First-principles data

Formula & Symmetry & System & Functional & Remark & Electron affinity [eV] \\
\hline
2H-WTe$_{2}$ & - & sheet, 4 layers & PBE+rVV10L & - & 3.78 \\
AlBP$_{2}$ & P3m1 & (11-20) surface, 13.9 Å film & HSE06@PBE & - & 3.80 \\
InGaAlSb$_{3}$ & P3m1 & (11-20) surface, 4.4 Å film & DFT (PBEsol) & - & 3.82 \\
SnGeSeTe & Pmc21 & sheet, 1 layer & rev-vdW-DF2 & doubtful & 3.52 \\